Simulation summary

MgInGaSiO6 (space group R3) was studied in HSE12s, where its average electron effective mass equals 0.34 m_e.
orthorhombic cadmium diphosphide (at 1 GPa) was studied in PBEsol, where its average electron effective mass equals 0.50 m_e.
SrTaNO2 (space group Pmc21) (+1% uniaxial strain along [010]) was studied in WC, where its average electron effective mass equals 0.65 m_e.
Within r²SCAN, In2Ga2GeO8 (space group C2/m) (-1% biaxial strain in the (001) plane) is found to have an average electron effective mass of 0.26 m_e.
Within r²SCAN, Cd3STe2 (space group Imm2) is found to have an average electron effective mass of 0.10 m_e.
Within HSE06, K2TeAt6 (space group I4/m) is found to have an average electron effective mass of 0.43 m_e.
SrYAuS3 (space group Cmcm) was studied in PBEsol (remark: doubtful), where its average electron effective mass equals 0.27 m_e.
Within PBEsol, Cu2CdSiS2Se2 (space group C2) is found to have an average electron effective mass of 0.11 m_e.
Within GFN1-xTB (tight binding), ordered Sn0.125Si0.875C (space group R3m) (-1% biaxial strain in the (0001) plane) is found to have an average electron effective mass of 0.81 m_e.
BaSrHfS4 (space group Cmmm) was studied in PBEsol (remark: doubtful), where its average electron effective mass equals 0.23 m_e.
Within PBEsol, CsRbPdC2 (space group P3m1) is found to have an average electron effective mass of 0.49 m_e.
3R-AgScO2 was studied in r²SCAN, where its average electron effective mass equals 0.60 m_e.
C4Br4S3 (space group P-1) (at 1 GPa) was studied in r2SCAN+D3(BJ), where its average electron effective mass equals 1.32 m_e.
CN2OSe2 (space group P212121) (at 4 GPa) was studied in r2SCAN+D3(BJ), where its average electron effective mass equals 0.88 m_e.
Within rev-vdW-DF2, WSe2 (tungsten(IV) selenide) (space group P-6m2) (-1.5% biaxial strain in the (0001) plane) is found to have an average electron effective mass of 0.47 m_e.
Within r2SCAN+D3(BJ), Al5H9 (space group I4mm) is found to have an average electron effective mass of 0.78 m_e.
Within HSE06, Ba2SrPbS4 (space group P2/m) (on the lattice of Ba2SrCaS4) (remark: doubtful) is found to have an average electron effective mass of 0.46 m_e.
Within r2SCAN+rVV10, MoS2 (molybdenum(IV) sulfide) (space group P-6m2) (at 2 GPa) is found to have an average electron effective mass of 0.61 m_e. In the lab, MoS2 (P63/mmc) shows an electron mass of 0.85 m_e (approximate, electron-doped surface layer, density of order 1e13 cm-2, ARPES).
Within GLLB-SC, CsBrCl2 (space group P63/mmc) is found to have an average electron effective mass of 1.95 m_e.
Within r2SCAN+D3(BJ), C4H8N10O8 (space group P-1) (at 1.5 GPa) (remark: doubtful) is found to have an average electron effective mass of 4.23 m_e.
Cs3Tl2GaO6 (space group C2/m) (-0.75% biaxial strain in the (010) plane) was studied in r²SCAN, where its average electron effective mass equals 0.31 m_e.
Within AK13, Cd2HgZnTe4 (space group Cm) is found to have an average electron effective mass of 0.13 m_e.
α-CF4 (space group C2/c) (at 2 GPa) was studied in HSE06+D3, where its average electron effective mass equals 0.65 m_e.
Within r²SCAN, Cd5Hg3S7Te (space group Cm) is found to have an average electron effective mass of 0.09 m_e.
Within LAK, KTlAu2I4 (space group I222) is found to have an average electron effective mass of 0.84 m_e.
chalcopyrite AGS (-1.6% biaxial strain in the (100) plane) was studied in SG4, where its average electron effective mass equals 0.14 m_e.
BaMgAsH (space group P4/nmm) was studied in r²SCAN, where its average electron effective mass equals 0.59 m_e.
Within HSE06, MgBe3Se4 (space group P-43m) (+1.5% biaxial strain in the (001) plane) is found to have an average electron effective mass of 0.41 m_e.
CsCl-type strontium monotelluride (at 1 GPa) was studied in PBEsol (remark: doubtful: the gap is so narrow that the bands may be inverted), where its average electron effective mass equals 0.35 m_e.
Within PBEsol, ordered Ga0.5Al0.5P (space group R3m) is found to have an average electron effective mass of 0.34 m_e.
Within LDA, C2As2F12N2Te4 (space group P21/c) (at 4 GPa) is found to have an average electron effective mass of 0.94 m_e.
Within rVV10, C7H8Cl2O4 (space group C2) (at 4 GPa) (remark: doubtful) is found to have an average electron effective mass of 4.38 m_e.